NaScPuCl6 [P-31c] / r2SCAN+rVV10 / net magnetization: 0.30 T
cubic SrAcZn₂ [Fm3̄m] / r²SCAN / ε′(633 nm): -4.6 / dielectric loss factor ε″ at 633 nm wavelength: 21
trigonal Rb₂GdYO₄ [P3̄m1] / r²SCAN / density-of-states mass of conduction electrons: 1.5 m_0 / CB effective density of states at 300 K: 4.7e+19 cm^-3 / spacing of the two lowest conduction bands in the spin channel of the CBM: 0.06 eV / hole effective mass: 4.2 m_0 / mdh*: 7.1 m_0 / valence band effective density of states Nv at 300 K: 4.8e+20 cm^-3
tetragonal Zr₅IrCu₄ [P4/mmm] / r²SCAN / density of states at the Fermi level with spin-orbit coupling: 0.62 per eV per atom / E_coh with spin-orbit coupling: 5.26 eV/atom
tetragonal AgZn₂AlS₄ [I4̄2m] / r²SCAN / in-plane electron effective mass m*ab: 0.23 m_0 / electron effective mass along c: 0.22 m_0
rhombohedral CuRhF₆ [R3̄] / r2SCAN shifted to the HSE06 gap / theoretical absorption onset relative to the band gap: 0.00 eV / absorption threshold for vertical transitions at α = 10 μm⁻¹: 1.12 eV / direct contribution to the absorption coefficient at 589 nm: 47 per μm / ideal solar cell efficiency for a 0.5 μm thick absorber with direct absorption only: 29.8 %
orthorhombic WMoC₂ [Pmm2] / r²SCAN / interband contribution to ε2 at 3 eV: 24 / interband contribution to ε2 at 5 eV: 13
tetragonal MgPd₂Sb [P4/mmm] / r²SCAN / absolute value of eQV_zz/h at the palladium nucleus: 77.6 MHz / frequency of the uppermost Pd NQR line: 22.7 MHz / main component Vzz of the EFG tensor at Sb: 8.55 ×10²¹ V/m² / antimony electric field gradient (EFG) asymmetry parameter: 0.00 / absolute value of eQV_zz/h at the antimony nucleus: 112 MHz / frequency of the uppermost Sb NQR line: 33.7 MHz